Rb$_2$LiRhBr$_6$ in P$\bar{3}$m1, [11$\bar{2}$0] axis strained uniaxially by +3%
functional: HSE06
calculated energy band gap: 2.80 eV

Sr$_2$CaGaN$_3$ in P4/mmm
functional: r2SCANh
calculated energy band gap: 0.43 eV

Hf$_2$CuSn in P4/mmm
functional: HSE06
calculated energy band gap: 0.00 eV

Pb$_3$CdSSe$_3$ in Imm2, (001) in-plane biaxial strain of -1%
functional: HSE12
calculated energy band gap: 1.45 eV